Calculated properties

HSE06 predicts that an interstitial O2 molecule in amorphous InGaZnO4 of low density (5.24 g/cm³) (at a site beside a void where it rests at charge 0 as a triplet O2 molecule, with O bonded to no metal, and O bonded to no metal, Fermi level at the conduction band minimum, against O2 gas) (remark: a learned potential made the glass; not checked against measurements, and a related check on crystals missed; without dispersion; one site in one model) has an energy of formation for charge state 0 of 0.06 eV.